DFT results

## Fe5B2P (I4/mcm)
DFT-PBEsol results
phonon-limited resistivity at 300 K: 60.0 μΩ cm

## bismuth tin sulfide (Bi2Sn5S8) (P-3m1), holes
HSE06+SOC results
Seebeck coefficient at 600 K (doping 1e+18 per cm³): 75 μV/K
Seebeck coefficient at 600 K (doping 1e+19 per cm³): 82 μV/K
Seebeck coefficient at 600 K (doping 1e+20 per cm³): 106 μV/K
Seebeck coefficient at 600 K (doping 1e+21 per cm³): 31 μV/K

## ordered Mg0.25Zn0.75S (P-43m), T = 600 K
DFT-r2SCAN results
frequency below which heat is carried in 100 nm grains (50%): 60 cm-1
frequency below which heat is carried in 100 nm grains (90%): 126 cm-1

## MgPtTeO6 (P-31c), T = 300 K
DFT-r2SCAN results
frequency below which heat is carried in 100 nm grains (50%): 108 cm-1
frequency below which heat is carried in 100 nm grains (90%): 217 cm-1

## Na2Ba2UO2S4 (P-1)
DFT-r2SCAN results
mean on site force constant (Na): 34 N/m
mean on site force constant (Ba): 76 N/m
mean on site force constant (U): 548 N/m
mean on site force constant (O): 179 N/m
mean on site force constant (S): 82 N/m

## YInTeSe (R3m)
r2SCAN+rVV10 and r2SCAN results
largest shear thickness coupling k2: 5.0 %
largest clamped film e31f: 0.65 C/m²
largest harvesting figure: 1.4 GPa

## cobalt aluminum oxide (Co2AlO4) (Imma)
r2SCAN+U results
rms displacement at 298 K (O, a): 0.062 Å
rms displacement at 298 K (O, b): 0.063 Å
rms displacement at 298 K (O, c): 0.063 Å

## InVO2(SeO3)2 (Pm), conduction electrons
HSE06+SOC results
Seebeck coefficient at 300 K (doping 1e+18 per cm³): -719 μV/K
Seebeck coefficient at 300 K (doping 1e+19 per cm³): -521 μV/K
Seebeck coefficient at 300 K (doping 1e+20 per cm³): -321 μV/K
Seebeck coefficient at 300 K (doping 1e+21 per cm³): -109 μV/K